Calculated properties

thermal atomic layer deposition of NiAl from Ni(CO)4, followed by AlCl3 and then H2, on the Al-terminated NiAl(100) surface, doses: 10 Pa for 2 s then 100 Pa for 10 s then 100 Pa for 10 s, with 5 s purges / a mean-field microkinetic model on rev-vdW-DF2 (worse than guessing on published processes) (remark: this model missed its lab check; growth from the precursor alone may be false; the model has no sink for the precursor's carbon, so any that stays limits growth; saturation is unsure, as dense layers rebuild the surface; no growth of NiAl, with solid C favoured; that may be false, as this functional puts deposition too far uphill; the precursor alone deposits more if its residues can form a compound) / net Al atom uptake per ALD cycle at 100 °C: 0.00 atoms/nm² / net Ni atom uptake per ALD cycle at 100 °C: 0.080 atoms/nm²
thermal ALD of Ni2Al3 on Al-terminated Ni2Al3(10-11) from Ni(PF3)4, then Al(N(CH3)2)3, then H2, doses: 10 Pa for 2 s then 100 Pa for 10 s then 100 Pa for 10 s, with 5 s purges / a mean-field microkinetic model on r2SCAN+rVV10//rev-vdW-DF2 (worse than guessing on published processes) (remark: this model missed its lab check; no growth of Ni2Al3, with solid C favoured; that may be false, as this functional puts deposition too far uphill) / net Al atom uptake per ALD cycle at 200 °C: 0.00 atoms/nm² / net Ni atom uptake per ALD cycle at 200 °C: 0.00 atoms/nm² / net Al atom uptake per ALD cycle at 300 °C: 0.00 atoms/nm² / net Ni atom uptake per ALD cycle at 300 °C: 0.00 atoms/nm²
thermal ALD recipe for CoAl on CoAl(110) (Al/Co termination, pulse 1: CpCo(CO)2, pulse 2: Al(CH3)2Cl, pulse 3: H2), doses: 10 Pa for 2 s then 100 Pa for 10 s then 100 Pa for 10 s, with 5 s purges / a mean-field microkinetic model on RPBE//rev-vdW-DF2 (worse than guessing on published processes) (remark: this model missed its lab check; the model has no sink for the precursor's carbon, so any that stays limits growth; no growth of CoAl, with solid C favoured; that may be false, as this functional puts deposition too far uphill; not yet steady) / net Al atom uptake per ALD cycle at 300 °C: 0.0094 atoms/nm²
thermal ALD of CuAl on Al/Cu-terminated η2-CuAl(001) (axes b < c < a) from Cu(P(CH3)3)(acac), then AlI3, then H2, doses: 10 Pa for 2 s then 100 Pa for 10 s then 100 Pa for 10 s, with 5 s purges, acac: acetylacetonate / a mean-field microkinetic model on RPBE//rev-vdW-DF2 (worse than guessing on published processes) (remark: this model missed its lab check; growth from the precursor alone may be false; the model has no sink for the precursor's carbon, so any that stays limits growth; saturation is unsure, as dense layers rebuild the surface; no growth of CuAl, with solid C favoured; that may be false, as this functional puts deposition too far uphill) / net Al atom uptake per ALD cycle at 100 °C: 0.00 atoms/nm² / net Cu atom uptake per ALD cycle at 100 °C: 0.00 atoms/nm² / net Al atom uptake per ALD cycle at 200 °C: -0.012 atoms/nm² / net Cu atom uptake per ALD cycle at 200 °C: -0.012 atoms/nm²